With DD-PBE0 on HSE06 geometries, we obtain for Co on Si's site in 3C-SiC in F-43m (3C polytype, charge -1, spin 2, about D2d symmetry, nucleus: Si with 4 C at 1.88 to 1.89 Å, 6.16 Å from the atom with the most spin, mean of 4 alike) (remark: the isotropic part lacks core polarization) a ²⁹Si a_iso of -0.47 MHz and a ²⁹Si anisotropic HFCC A_aniso (A∥ = A_iso + 2A_aniso) of -0.16 MHz.

Calculations on platinum on a lattice site paired with sulfur on a lattice site in silicon (charge -1, spin 1/2, about Cs symmetry, nucleus: Si with 4 Si at 2.36 to 2.37 Å, 3.83 Å from the atom with the most spin, mean of 2 alike) with r2SCAN on HSE06 geometries (remark: this charge is never the stable one; the isotropic part lacks core polarization) yield a ²⁹Si a_iso of -42.3 MHz and a ²⁹Si anisotropic HFCC A_aniso (A∥ = A_iso + 2A_aniso) of -3.61 MHz.